Calculated properties

Formula	Symmetry	Functional	Highest spin magnetic moment among all atomic sites [Bohr magnetons]
Mn3N	P6322	DFT (LDA)	2.427